{"compound": "cubic zirconium vanadate", "space_group": "Pa-3", "method": "r²SCAN+U with independent particles and r²SCAN+U's gap, at 589 nm", "birefringence at 589 nm (if below the direct band gap)": 0.000, "sub-direct-gap refractive index n(589 nm)": 2.20}
{"compound": "NbCuO3", "space_group": "C2/m", "method": "r²SCAN with independent particles and HSE06's gap, at 589 nm", "birefringence at 589 nm (if below the direct band gap)": 0.287, "sub-direct-gap refractive index n(589 nm)": 2.63}
{"compound": "Bi7O5F11", "space_group": "C2", "method": "r²SCAN with independent particles and HSE06's gap, at 589 nm", "birefringence at 589 nm (if below the direct band gap)": 0.093, "sub-direct-gap refractive index n(589 nm)": 2.03}
{"compound": "double perovskite barium manganese tungstate", "space_group": "Fm-3m", "method": "r²SCAN+U with independent particles and r²SCAN+U's gap, at 589 nm", "birefringence at 589 nm (if below the direct band gap)": 0.001, "sub-direct-gap refractive index n(589 nm)": 2.32}
{"compound": "CaSiP2", "space_group": "I-42d", "method": "r²SCAN with independent particles and HSE06's gap, at 589 nm", "birefringence at 589 nm (if below the direct band gap)": 0.204, "sub-direct-gap refractive index n(589 nm)": 3.24}
{"compound": "Bi2(SO4)3 (bismuth sulphate)", "space_group": "C2/c", "method": "r²SCAN with independent particles and HSE06's gap, at 589 nm", "birefringence at 589 nm (if below the direct band gap)": 0.059, "sub-direct-gap refractive index n(589 nm)": 1.77}
{"compound": "Ti2PbO6", "space_group": "C2/m", "method": "r²SCAN with independent particles and HSE06's gap, at 589 nm", "birefringence at 589 nm (if below the direct band gap)": 0.152, "sub-direct-gap refractive index n(589 nm)": 2.51}
{"compound": "Pb3B2O6", "space_group": "P-1", "method": "r²SCAN with independent particles and HSE06's gap, at 589 nm", "birefringence at 589 nm (if below the direct band gap)": 0.224, "sub-direct-gap refractive index n(589 nm)": 2.14}
{"compound": "AlN (aluminum nitride)", "method": "r²SCAN with independent particles and HSE06's gap, at 589 nm", "birefringence at 589 nm (if below the direct band gap)": 0.040, "sub-direct-gap refractive index n(589 nm)": 2.02}
{"compound": "Cu2ZnSiS4 (copper zinc silicon sulfide)", "space_group": "Pmn21", "method": "r²SCAN+rVV10 with independent particles and HSE06's gap, at 589 nm", "birefringence at 589 nm (if below the direct band gap)": 0.092, "sub-direct-gap refractive index n(589 nm)": 2.64}
{"compound": "YInO3", "space_group": "P63cm", "method": "r²SCAN+rVV10 with independent particles and HSE06's gap, at 589 nm", "birefringence at 589 nm (if below the direct band gap)": 0.016, "sub-direct-gap refractive index n(589 nm)": 1.99}
{"compound": "Ca2BiO6As", "space_group": "Cmc21", "method": "r²SCAN with independent particles and HSE06's gap, at 589 nm", "birefringence at 589 nm (if below the direct band gap)": 0.094, "sub-direct-gap refractive index n(589 nm)": 1.92}